{"compound": "ScOBr", "space_group": "No. 63", "method": "hybrid DFT (HSE06)", "theoretical Eg (direct) [eV]": 4.94}
{"compound": "TlTaB2O6", "space_group": "No. 148", "method": "DFT (PBEsol)", "formation energy per atom [eV/atom]": -2.38}
{"compound": "OsLaSi3", "space_group": "No. 107", "method": "DFT (r2SCAN)", "formation energy per atom [eV/atom]": -0.67}
{"compound": "Bi2Mg4RbTe", "space_group": "No. 123", "method": "r2SCAN+rVV10", "formation energy per atom [eV/atom]": -0.45}
{"compound": "LuLaPbS4", "space_group": "No. 62", "method": "DFT (PBEsol)", "formation energy per atom [eV/atom]": -1.68}
{"compound": "In2TeSe2", "space_group": "R-3m", "method": "r2SCAN+rVV10", "magnetization M [Bohr magnetons per atom]": 0.00}
{"compound": "Si3P2", "space_group": "No. 156", "method": "DFT (r2SCAN)", "mass density [g/cm^3]": 2.29, "E_compound − E_competing phases [meV/atom]": 42, "cohesive energy [eV/atom]": 4.26}
{"compound": "Cr2CsNS2", "space_group": "No. 25", "method": "r2SCAN+rVV10", "mass density [g/cm^3]": 4.60, "E_compound − E_competing phases [meV/atom]": 89, "cohesive energy [eV/atom]": 4.24}
{"compound": "SnBi2Se4", "space_group": "No. 166", "method": "DFT (r2SCAN)", "high-frequency dielectric constant ε∞": 18.95}
{"compound": "NiHf5Sb3", "space_group": "No. 193", "method": "PBEsol, Reuss's bound at 300 K", "bulk modulus in the Reuss approximation at 300 K calculated with the PBEsol functional [GPa]": 128.8}
{"compound": "Ni2Lu4C4N", "space_group": "No. 25", "method": "r2SCAN+rVV10", "solar absorption efficiency of a flat surface [%]": 55, "localised surface plasmon Q factor (−ε1/ε2) for 633 nm light": 0.00, "reflectivity at 633 nm [%]": 47, "visible light transmission (VLT) at 10 nm film thickness [%]": 35, "reflectance difference between polarizations at 633 nm [points]": 21}
{"compound": "WTi2Ge2", "space_group": "No. 26", "method": "DFT (r2SCAN)", "magnetization M [Bohr magnetons per atom]": 0.00}